LiNbO3-type SnZnO₃, (011̄2)-oriented surface; PBEsol (remark: may be polar); surface energy 1.4 J/m2